bare Cu(111), Br atom (bonded to 3 Cu of the surface) of reacted SiH2Br2 (split into BrH2Si (on Cu) and Br (on Cu)), coverage 1.14 per nm² by r2SCAN ΔSCF on r2SCAN+rVV10 geometries (remark: its lab check passed, but had no case like this; other products may be lower) -> Br 3d5/2 BE (vs. E_F, one-point calibration to experiment) 68.72 eV